First-principles data

- tetragonal Pb₂TiZrO₆ (space group P4/mmm): GGA-PBE bulk modulus 164 GPa [experiment: PbZr0.5Ti0.5O3 (alloy): bulk modulus = 76 GPa (ceramic, sample possibly porous)]